Within r2SCAN, an In atom (with a share of the trapped electrons; neighbours O at 2.17, 2.17, 2.25 and 2.33 Å; nearest metal In at 2.91 Å; 2.66 Å from the defect) at an O vacancy holding one H (charge -1; as H on metal; the missing O was bonded to 3 In and 1 Ga; nearest metals In at 1.9 Å, In at 2.0 Å, Ga at 2.1 Å, In at 2.7 Å and Ga at 3.7 Å) in a-InGaO (In:Ga = 3:1) (remark: such values missed their lab check, which had only other elements; a learned potential made the glass; it may ionize in a larger cell; metals trap two of the electrons, and in HSE06 such forms are almost never as stable as charge +1) is found to have an indium-115 quadrupolar coupling C_Q of -186 MHz and a ηQ of 0.22. the bimolecular gas-phase exchange TaH3(CH3O)2 + SiH4 → TaH4(CH3O) + SiH3OCH3 was studied in transition-state theory with Eckart tunneling on ωB97M-V//ωB97X-D3(BJ) (remark: not checked against measurements; in ωB97M-V at 300 °C it's limited by the products' separation, so only an upper bound), where its log10 k at 100 °C (high-pressure limit, k in cm³ molecule⁻¹ s⁻¹) equals -25.4, its log10 k at 200 °C (high-pressure limit, k in cm³ molecule⁻¹ s⁻¹) equals -21.6, its log10 k at 300 °C (high-pressure limit, k in cm³ molecule⁻¹ s⁻¹) equals -19.3 and its log10 k at 400 °C (high-pressure limit, k in cm³ molecule⁻¹ s⁻¹) equals -18.1. Within r2SCAN-D4/SMD//B3LYP-D4, In–As bond cleavage in In(OH)2(H2O)-AsH2 (a cluster model of InAs) by HF in aqueous solution (2 further explicit waters, etchant at 1 mol/L, a path on which the metal first binds the new group) (remark: this method missed its lab check; the metal has fewer neighbors than in many solids, so may react far more easily than its film; the metal may hold too few waters; ωB97M-V's barriers on metals are below measured ones) is found to have a largest free energy barrier at 25 °C measured from the reactants or any preceding minimum of 91.1 kJ mol⁻¹ and a per-bond log10 TST rate (rate in s⁻¹) for 1 M etchant at T = 25 °C of -3.2. A freestanding (100) thin film (t = 0.69 nm) of NbAs (#109) (4 atomic layers, with 2.4 F atoms/nm² adsorbed in an ordered layer on the top face, 300 K, current along [010]) was studied in RPBE on rescaled r2SCAN geometries (remark: not checked against measurements; a slightly lower magnetic state may exist; for the clean film: a slightly lower magnetic state may exist), where its ballistic conductance ratio G/G_clean (same crystallographic direction) equals 0.733. Within r2SCAN on r2SCAN+rVV10 geometries, an S atom (bonded to Ti of the surface) of adsorbed atomic S on clean TiN(100) surface (coverage 0.86 per nm²) (remark: a bond of the surface opens) is found to have a net Bader charge of the sulfur atom in the ground state of -0.91 e, a final-state Bader charge of S, including the core-hole charge of -0.62 e and a ΔN_Bader of the adsorbate (core-hole state minus ground state, overestimates charge transfer) of 0.71. A Hf atom (bonded to 4 N, and to 2 N of the surface) of intact adsorbed Hf(NEtMe)4 on clean AlN(10-10) surface (coverage 0.59 per nm²) was studied in PBEsol ΔSCF on r2SCAN+rVV10 geometries (remark: its lab check passed, but had no case like this; partly dissociated, with a bond stretched by over 18%; its calibration, in a metal, may not carry over; at best metastable, as a reacted form is lower; less sure for a transition metal in a compound), where its Hf 4f7/2 BE (vs. E_vac of the adsorbate-free surface, one-point calibration to experiment) equals 21.31 eV. the reaction Al(CH3CH(CH2)CH3)3(g) + 1/2 [Cu(iPr-amd)]2(g) → CuAl(s) + HiPr-amd(g) + 3 CH3C(CH2)CH3(g) + H2(g) (HiPr-amd: N,N'-diisopropylacetamidine, iPr-amd: N,N'-diisopropylacetamidinate) was studied in rev-vdW-DF2 (remark: this method missed its lab check, putting depositions too far uphill), where its ΔE_elec of reaction equals 0.95 eV, its reaction free energy ΔG(T = 200 °C, pi = 1 bar for each gas) equals -2.04 eV, its reaction free energy ΔG(T = 300 °C, pi = 1 bar for each gas) equals -2.59 eV and its reaction free energy ΔG(T = 400 °C, pi = 1 bar for each gas) equals -3.13 eV. Within binary-encounter-Bethe (BEB) theory on G0W0 levels//ωB97X-D3(BJ), gaseous AsMe2(NiPr2) (name: (diisopropylamino)dimethylarsine) (remark: not checked against measurements) is found to have a total ionization cross section at an incident electron energy of 8 eV of 0.0352 Å², a total ionization cross section at an incident electron energy of 10 eV of 0.724 Å², a total ionization cross section at an incident electron energy of 12 eV of 1.72 Å², a total ionization cross section at an incident electron energy of 15 eV of 4.91 Å², a total ionization cross section at an incident electron energy of 20 eV of 12.1 Å² and a total ionization cross section at an incident electron energy of 30 eV of 22.3 Å². Within ωB97X-D3(BJ), gaseous NbF5(NCMe) (name: (acetonitrile)pentafluoroniobium) is found to have a ZPVE of 1.606 eV. Within DD-r2SCAN, N on Se's site in zinc-blende ZnSe (F-43m) (in its lowest form at each charge) (remark: not checked against measurements) is found to have a principal value of the isotropic elastic dipole tensor, P, for q = -1 and EF = E_VBM (positive = expansive) of -12.2 eV. A scandium atom occupying an aluminum lattice site in NbAl3 (#139) (the lowest of the inequivalent sites) was studied in RPBE on r2SCAN geometries (remark: not checked against measurements), where its heat of solution of scandium (references: bulk Sc and bulk Al) equals 0.61 eV. the surface reaction SiFI2(a) → SiFI(a) + I(a) on the Si termination of HfSi(210) (unit cell axes b < c < a) was studied in harmonic transition-state theory on optB88-vdW//rev-vdW-DF2 (remark: the same calculation in rev-vdW-DF2 missed its lab check on barriers), where its base-10 logarithm of the forward reaction rate constant in s⁻¹ at 200 °C equals 11.8, its base-10 logarithm of the forward reaction rate constant in s⁻¹ at 300 °C equals 11.9, its base-10 logarithm of the forward reaction rate constant in s⁻¹ at 400 °C equals 12.0 and its log10 of the reverse rate constant in s⁻¹ at 300 °C, per site at unit coverages equals 12.2. The band of the C-C stretch of CH bonded to two C and Ru (mixed with the bend of CH bonded to two C and Ru; the 3rd highest in wavenumber of 3 such; one mode per cell) at the reacting site before the step C5H5* → C5H4* + H* (earlier: Cp is adsorbed alone) on uncovered (0001) face of ruthenium (1.0 nm² cell) was studied in PBEsol (remark: such values missed their lab check in r2SCAN+rVV10), where its harmonic vibrational wavenumber ν̃ equals 918 cm-1. the reaction SiH3Cl* → SiH2Cl* + H* on Si-terminated MnP-type RhSi(011) (axes b < a < c) precovered with 4.4 CH2CHCH2 per nm² (1.58 nm² cell) was studied in harmonic transition-state theory on RPBE//rev-vdW-DF2 (remark: an adsorbed state may be short-lived; the layer rearranges into a higher form than its reference, and a lower one may exist; DFT didn't follow the whole path; the reactant is unbound in this method, so this means little), where its base-10 logarithm of the forward reaction rate constant in s⁻¹ at 200 °C equals -3.0, its base-10 logarithm of the forward reaction rate constant in s⁻¹ at 300 °C equals -0.5 and its base-10 logarithm of the forward reaction rate constant in s⁻¹ at 400 °C equals 1.2. A rhenium atom occupying a gallium lattice site in beta-Ga2O3 (charge +1, spin 3/2, on the Ga site with 6 O at a mean 2.00 Å, about Cs symmetry, nucleus: Ga with 6 O at 1.91 to 2.13 Å, 3.11 Å from the atom with the most spin, mean of 2 alike) was studied in r2SCAN on HSE06 geometries, where its nuclear quadrupole coupling constant (NQCC) of gallium-69 equals 10.2 MHz and its integrated spin magnetization in the atom's Voronoi volume equals 0.012 electrons. The reaction Si-O + H2 → Si-H + H-O of one molecule with one Si-O bond in Hf2Si2O5N2 glass (at one 1.63 Å bond picked for a low product, with the attacked Si bonded to 1 O and 3 N, and the leaving O to 1 Si and 2 Hf at angles of 123° and 126° to the bond) was studied in rev-vdW-DF2 on r2SCAN+rVV10 geometries (remark: not checked against measurements; a learned potential made the glass; the search is unsure in glasses with a metal), where its energy of the pre-reaction complex relative to the gas-phase molecule and the bare glass equals -0.16 eV. SiHN(C(CH3)(NCH3))(CH3)* → Me-amd* + SiH* on the Co(0001) surface (Me-amd: N,N'-dimethylacetamidinate) was studied in rev-vdW-DF2 (remark: this method missed its lab check), where its activation energy (Ea) relative to the adsorbed reactant state equals 0.22 eV. perovskite BaTiO3 with 1 Ca for Ba and 1 Hf for Ti in 8 formula units (one quasi-random cell, stress-free, space group R3m, pseudocubic axes a ≤ b ≤ c) was studied in PBEsol on r2SCAN+rVV10 geometries (remark: not checked against measurements), where its mean Born effective charge Z*aa of Ti equals 6.04 e, its average Ti Born charge Z* parallel to b equals 6.04 e, its average dynamical effective charge of titanium in the c direction equals 6.04 e, its mean Born effective charge Z*aa of Hf equals 6.57 e, its average Hf Born charge Z* parallel to b equals 6.57 e and its average dynamical effective charge of hafnium in the c direction equals 6.57 e. CoAl (Pm-3m) (in shear on (112) along [-1-11], other stresses relaxed) was studied in r2SCAN, where its volume strain εV under 21% applied shear strain equals 1.8 %, its volume strain εV under 24.5% applied shear strain equals 2.2 %, its volume strain εV under 28% applied shear strain equals 2.6 %, its volume strain εV under 31.5% applied shear strain equals 2.9 % and its volume strain εV under 35% applied shear strain equals 3.3 %. An O atom (of a hydroxyl; neighbours Zn at 2.03 Å (which has 4 O), In at 2.15 Å (6 O), In at 2.29 Å (6 O); H at 1.011 Å; 1.01 Å from the defect) at interstitial H (charge +1; as a hydroxyl; nearest metals In at 2.6 Å, Zn at 2.7 Å, In at 2.7 Å, Ga at 2.7 Å and In at 3.0 Å) in amorphous In-Ga-Zn oxide (In:Ga:Zn = 2:1:2) was studied in r2SCAN (remark: not checked against measurements; a learned potential made the glass; without the cell's charged background, about 0.2 eV higher per unit of positive charge; with the core hole its sign may differ), where its initial-state chemical shift of the O 1s binding energy from its mean in the defect-free film equals 0.64 eV and its O 1s BE shift (initial state only, same atom, defective minus pristine) equals 1.53 eV. Within r2SCAN, an O vacancy with added N near the interface of SiO2 on the polar faces of 4H-SiC (0.9 Å into the amorphous SiO2 from interface 1, the Si face, (0001), of 4H-SiC against SiO2) (remark: one site in one model; not checked against measurements) is found to have a nitrogen binding energy (positive when bound, relative to the free atom) for a charge-conserving reaction at q = 0 of 5.20 eV, a binding energy with respect to free atomic nitrogen (positive when bound) for EF at the valence band edge of 4H-SiC of 5.20 eV, a binding energy relative to an isolated N atom with the Fermi level at midgap of 4H-SiC (positive = bound) of 5.80 eV and a binding energy with respect to free atomic nitrogen for a Fermi level at the 4H-SiC conduction-band edge (positive means favourable) of 7.10 eV. Within r2SCAN, N on O's site next to a vacancy of O in rhombohedral LaAlO3 (R-3c) (charge -1) is found to have an average Bader charge of 2 O atoms 3.6 Å from the defect center of -1.58 e, a La Bader charge (one atom, 3.6 Å from the defect center) of 2.07 e and an O Bader charge (one atom, 4.0 Å from the defect center) of -1.58 e. A gallium atom occupying an aluminum lattice site in RuAl (#221) was studied in PBEsol on r2SCAN geometries (remark: not checked against measurements), where its heat of solution of gallium (references: bulk Ga and bulk Al) equals 0.60 eV. Within r2SCAN on HSE06 geometries, F on O's site next to Sc on Hf's site in HfZrO4 (Pc) (polar orthorhombic phase, Hf and Zr in alternate (001) planes, charge -1, spin 1/2, on the O site with 2 Hf and 1 Zr at a mean 2.11 Å, about C1 symmetry, nucleus: Zr with 7 O at 2.06 to 2.26 Å, 3.52 Å from the atom with the most spin) (remark: not checked against measurements) is found to have an e²qQ/h (⁹¹Zr) of -22.1 MHz.